First-principles data

RuTi2O6 (P312) by SevenNet-l3i5 (machine-learned potential) => volume 10.5 Å³ per atom
tetragonal Pt7Co (#139) by DFT (LDA) (remark: not the ground state) => volume 14.3 Å³ per atom